Computed values

With PBEsol, we obtain for the (11-20) surface of BaPdP (P63/mmc) (10.4 Å film) a computed band-gap energy of 0.00 eV. Calculations on the (11-20) surface of BaAg2 (P6/mmm) (14.4 Å film) with r2SCAN yield a computed band-gap energy of 0.00 eV.